With RPBE, we obtain for diffusion of carbon in bulk rhodium (remark: the same calculation in r2SCAN missed its lab check) an activation enthalpy of diffusion, including any defect formation enthalpy of 1.54 eV. Calculations on volume self-diffusion in ruthenium with RPBE (remark: the same calculation in r2SCAN missed its lab check) yield an activation enthalpy of diffusion, including any defect formation enthalpy of 4.91 eV. With PBEsol, we obtain for Se diffusion in bulk fcc Ag (remark: the same calculation in r2SCAN missed its lab check) an activation enthalpy of diffusion, including any defect formation enthalpy of 1.47 eV. Calculations on Al self-diffusion along the Σ19 (331)[1-10] symmetric tilt grain boundary in fcc Al with RPBE (remark: the same calculation in r2SCAN missed its lab check; may depend on the cell's width) yield an activation energy for diffusion along [11-6] (including any defect formation energy) of 0.87 eV and a change in diffusion activation energy from bulk to boundary (direction of lowest activation energy) of -0.61 eV. Calculations on Ir self-diffusion along the Σ7 (321)[-111] symmetric tilt grain boundary in fcc Ir with r²SCAN (remark: this method missed its lab check) yield an activation energy for diffusion along [-111] (including any defect formation energy) of 2.10 eV, an activation energy for diffusion along [1-45] (including any defect formation energy) of 2.74 eV and a change in diffusion activation energy from bulk to boundary (direction of lowest activation energy) of -2.22 eV. With r²SCAN, we obtain for copper grain-boundary diffusion along the CSL Σ5 (310)[001] symmetric tilt boundary in face-centred cubic gold (remark: this method missed its lab check) an activation energy for diffusion along [001] (including any defect formation energy) of 0.66 eV. Calculations on diffusion of Co along the Σ9 (221)[1-10] symmetric tilt grain boundary of fcc Cu with r²SCAN (remark: this method missed its lab check) yield an activation energy for diffusion along [1-10] (including any defect formation energy) of 1.04 eV, an activation energy for diffusion along [11-4] (including any defect formation energy) of 1.04 eV, a change in diffusion activation energy from bulk to boundary (direction of lowest activation energy) of -0.94 eV and a Qgb,min − Q_bulk + E_seg of -0.94 eV. Calculations on Rh self-diffusion along the coincidence interface of Rh(111) with O-terminated α-quartz SiO2(0001) (lattices matched 13:4 by surface cells, in-plane rotation 13.9°, SiO2 lattice strained to fit by -1.5% and -1.5%) with RPBE (remark: the same calculation in r2SCAN missed its lab check; an idealized interface) yield an activation energy for diffusion along [-101] (including any defect formation energy) of 1.74 eV and an activation energy for diffusion along [1-21] (including any defect formation energy) of 1.74 eV.